Simulation summary

- clean Ru(0001), C atom (in C9H15Pt; bonded to 2 H and C, and to Ru of the surface) of the adsorbed product of the step Pt(MeCp)Me3 → C9H15Pt* + H* (Pt(MeCp)Me3 dissociates at a C-H bond of the ring's methyl), coverage 0.99 per nm²: r²SCAN+rVV10 (remark: the product may have lower forms) d(C–H) 1.09 Å, bond distance R(C–C) 1.45 Å, C–Ru(surf) bond length 2.17 Å, vertical distance above the highest heavy atom of the adsorbate-free surface 2.2 Å
- diamond-cubic Ge (Fd-3m), Ru on Ge's site, in its lowest form at each charge: DD-r²SCAN elastic dipole P at charge 0, with Pij = P δij (positive for expansion of the host) -1.9 eV